First-principles data

| formula | symmetry | functional | result |
|---|---|---|---|
| As<sub>2</sub>Ca<sub>2</sub>Cd | Cmc2<sub>1</sub>, No. 36 | DFT (r2SCAN) | formation energy -1.1 eV/atom |
| NaScI3 | P6322 | r2SCAN+rVV10 | width of the clear window above the lowest plasmon 2.62 eV; width of the hyperbolic range of photon energy 0.87 eV; chroma C* 7; lightness L* 38; redness a* -1; yellowness b* -7 |
| KBaSeCl | R3m | vdW-DF-cx | formation energy -2.0 eV/atom |
| CdO<sub>6</sub>SnTe | P312, No. 149 | a calculation of effective masses (r2SCAN on HSE06's structure, without spin-orbit coupling) | mean hole mass 4.34 mₑ; density-of-states mass of the electrons 0.27 mₑ; electron mass in the lightest direction 0.27 mₑ; electron mass in the heaviest direction 0.31 mₑ; electrons' distance to the next band at their edge 4.38 eV; density-of-states mass of the holes 8.06 mₑ |
| Al<sub>3</sub>O<sub>12</sub>Sc<sub>5</sub> | Ia-3d, No. 230 | r2SCAN, of the electrons alone, at long wavelengths | refractive index 2.003; birefringence 0.000 |
| BaNNbO<sub>2</sub> | P4mm, No. 99 | DFT (r2SCAN) | net magnetic moment 0.0 μB/atom |
| MgRh<sub>2</sub>Si<sub>2</sub> | I4/mmm, No. 139 | DFT (r2SCAN) | density 6.12 g/cm³; energy above competing phases 33 meV/atom; cohesive energy 5.14 eV/atom; states at Fermi level 0.35 per eV per atom |
| antifluorite Cl<sub>6</sub>K<sub>2</sub>Pt | Fm-3m, No. 225 | the Bethe-Salpeter equation (on r2SCAN's bands) | height of the lowest singlet exciton above the lowest triplet 324.0 meV; binding energy of the lowest singlet exciton by the Bethe-Salpeter equation 1.568 eV |